DFT results

When a surface Ge atom (bonded to 2 Ge, and to C of the adsorbate; 0.6 Å below the adsorbate-free surface's top heavy atom) beside reacted CH2 (inserted into a surface Ge-Ge bond) on bare Ge(100), with buckled dimers (p(2×2)) (coverage 0.78 per nm²) is calculated with r2SCAN ΔSCF on r2SCAN+rVV10 geometries (remark: a 3p hole stands in for the 3d one; other products may be lower; less sure, as electrons probably drifted into a level that the hole pulls down), the Ge 3d5/2 binding energy (referenced to the vacuum level of the adsorbate-free surface, calibrated to one measured line) is 34.07 eV, the germanium 3d5/2 core-electron binding energy shift (ΔCEBE) from the same level in the substrate is 0.27 eV and the final-state (screening) contribution to the Ge 3d5/2 binding energy shift from the substrate line is -0.13 eV.